{"formula": "cubic In2O3", "case": "As_O, charge +2, spin 1/2, about C1 symmetry, nucleus: In with 5 O at 2.08 to 2.22 Å and 1 As at 2.70 Å, 2.7 Å from the atom with the most spin", "xc": "HSE06", "remark": "this charge is never the stable one; the isotropic part lacks core polarization", "smallest-magnitude principal value of the ¹¹⁵In hyperfine tensor [MHz]": 20.9, "¹¹⁵In A-tensor principal component (middle in magnitude) [MHz]": 23.1, "largest-magnitude principal value of the ¹¹⁵In hyperfine tensor [MHz]": 66.6}
{"formula": "β-Ga2O3 (C2/m) with Pb on 1.67% of the Ga sites (6.3×10²⁰ cm⁻³)", "case": "periodic array of neutral dopants, site beside 6 O, at the undoped r2SCAN lattice, site symmetry m", "xc": "r2SCAN", "remark": "not checked against measurements; another form is close in energy, and other methods may prefer it", "avg. NN bond length at the Pb atom [Å]": 2.269, "smallest first-neighbour distance around lead [Å]": 2.193, "d_max(Pb–NN) [Å]": 2.349, "off-site displacement of the lead atom [Å]": 0.19, "total magnetic moment per dopant [Bohr magnetons]": 1, "mean nearest-neighbour distance at the substitution site in the pristine host [Å]": 1.998}
{"formula": "MFM capacitor at V = 0 (film: Pca21 ZrO2 (001), both electrodes: W (110))", "case": "8 cation planes thick, bcc W strained to fit the film, abrupt single-domain model, polarization counted from cubic fluorite, with 1 O removed for each outermost cation at its top interface, polarized away from the top interface", "xc": "PBEsol with a finer k-mesh on r2SCAN+rVV10 geometries", "remark": "the same calculation in HSE06 missed its lab check", "electron injection barrier at the electrode from which the polarization points away [eV]": 1.07, "conduction-band offset from the electrode Fermi level (P toward the interface) [eV]": 1.65, "p-type SBH (polarization away from the interface) [eV]": 2.78, "hole Schottky barrier height with polarization pointing toward the interface [eV]": 2.20}
{"formula": "Zr diffusion along the [1-210] symmetric tilt boundary with a (10-12) boundary plane in hcp Ru", "xc": "RPBE", "remark": "the same calculation in r2SCAN missed its lab check", "energy of Zr in the substitutional position above its ground-state configuration there [eV]": 0.00, "energy difference between the substitutional Zr–vacancy pair on Ru sites and the most stable state of Zr there [eV]": 1.18}
{"formula": "aqueous HO2⁻ etch step that breaks the Si-N bond of the SiCN model cluster Si(CH3)(NH2)2-NHSiH3 but not the etchant's O-O bond", "case": "3 further explicit waters, etchant at 1 mol/L, an alternative to the lowest path found, associative path", "xc": "ωB97M-V/SMD//B3LYP-D4", "remark": "this method missed its lab check; ωB97M-V's Si-N barriers are far below those from measured etch rates", "activation free energy at 25 °C (largest rise from the reactants or any earlier minimum) [kJ mol⁻¹]": 69.1}
{"formula": "amorphous indium-gallium oxide (3:1 In:Ga)", "case": "In atom (bonded to 6 O; 3.94 Å from the defect) at an O vacancy (charge +2; the missing O was bonded to 3 In and 1 Ga; nearest metals In at 2.1 Å, In at 2.2 Å, In at 2.6 Å, Ga at 2.6 Å and In at 3.6 Å)", "xc": "HSE06 on r2SCAN geometries", "remark": "such values missed their lab check, which had only other elements; a learned potential made the glass", "¹¹⁵In nuclear quadrupole coupling constant (C_Q) [MHz]": -248}
{"formula": "AsH3 on the clean TiN(111) surface, Ti-terminated", "case": "coverage 1.08 per nm², intact", "xc": "rev-vdW-DF2", "remark": "the same calculation in r2SCAN+rVV10 missed its lab check; at best metastable, as a reacted form is lower in r2SCAN+rVV10", "binding energy to the surface (negative if bound) [eV]": -0.95}
{"formula": "monoclinic HfO2", "sg": "P2_1/c", "case": "La_Hf-La_Hf pair, charge -1, spin 1/2, about C1 symmetry, nucleus: Hf with 7 O at 2.05 to 2.24 Å, 2.15 Å from the atom with the most spin", "xc": "DD-PBE0 on HSE06 geometries", "remark": "this charge is never the stable one", "net spin within the atom's Voronoi cell [electrons]": -0.012}
{"formula": "layered hexagonal GaN alloyed with Li and Hf (2.08% and 4.17% of the cation sublattice, respectively), flat layers imposed", "case": "stress-free, one quasi-random Ga45Hf2LiN48 cell", "xc": "LDA", "remark": "not checked against measurements", "ΔE relative to wurtzite [meV per formula unit]": 408.4}
{"formula": "Ni(tmeda) adsorbed on Si-terminated NiSi2(111) precovered with 15.6 Ni per nm²", "case": "1.15 nm² cell, tmeda: tetramethylethylenediamine", "xc": "RPBE//rev-vdW-DF2", "remark": "the same calculation in rev-vdW-DF2 missed its lab check on clean surfaces", "formation energy relative to Ni(s), CH4(g), NH3(g) and H2(g) [eV]": 7.25, "ΔΔE_ads vs. clean surface (positive = weaker binding) [eV]": 0.55}
{"formula": "monoclinic ZrO2", "sg": "P2_1/c", "case": "Y_Zr-Cl_O pair, charge -1, spin 1/2, on the O site with 3 Zr at a mean 2.09 Å, about C1 symmetry, nucleus: O with 4 Zr at 2.12 to 2.34 Å, 2.12 Å from the atom with the most spin", "xc": "r2SCAN on HSE06 geometries", "¹⁷O quadrupolar coupling constant C_Q [MHz]": 0.17, "net spin within the atom's Voronoi cell [electrons]": 0.066}
{"formula": "bare (110) surface of RuAl", "case": "ordered monolayer of the alkyne C14H26 (R-C≡CH → RCC* + ½ H2, R = dodecyl), 3.99 molecules per nm², 1 per cell", "xc": "r2SCAN+rVV10 on rev-vdW-DF2 geometries", "remark": "this kind of calculation missed its lab check; r2SCAN+rVV10's magnetism here may be an artefact; such changes were mostly too negative", "ΔΦ [eV]": -0.77}
{"formula": "acetic acid adsorbed on α-cristobalite SiO2(101) with 4.9 Si-H per nm²", "case": "coverage 0.61 per nm², intact", "xc": "HSE06-D3//r2SCAN+rVV10", "remark": "not checked against measurements; at best metastable, as a reacted form is lower in r2SCAN+rVV10", "binding energy to the surface (negative if bound) [eV]": -0.39}
{"formula": "freestanding corundum-type Ga2O3 (α phase, R-3c) nanosheet with (10-10) faces and a thickness of 6 cation layers", "case": "indexed on a 5.0 × 5.0 × 13.4 Å cell, bare", "xc": "LDA on r2SCAN+rVV10 geometries", "remark": "not checked against measurements; it may have no barrier to the lower form; only metastable", "γ_surf (mean of both faces) [J m-2]": 1.83, "formation energy relative to bulk β (C2/m) [meV per cation]": 633.1, "abs. face-to-face vacuum-level offset [eV]": 0.00}
{"formula": "bare Cu(110)", "case": "reaction N2H4 → NH2* + NH2* (dissociative adsorption), 1.08 nm² cell", "xc": "rev-vdW-DF2//r2SCAN+rVV10", "remark": "not checked against measurements", "reactant adsorption energy (negative if bound) [eV]": -1.23, "E_rxn (product vs. separated reactants) [eV]": -2.80}
{"formula": "cubic NbC", "sg": "Fm-3m", "case": "vacancy-assisted Pd migration, on C's site, paired with a vacancy of C", "xc": "r2SCAN", "Q_B(Pd, TS) from Bader charge analysis [e]": -0.84, "magnetic moment of Pd at the transition state [Bohr magnetons]": 0, "defect relaxation volume in the saddle-point configuration [Å³]": 17.3, "nearest palladium-carbon distance at the transition state [Å]": 2.10, "nearest palladium-niobium distance at the transition state [Å]": 2.46}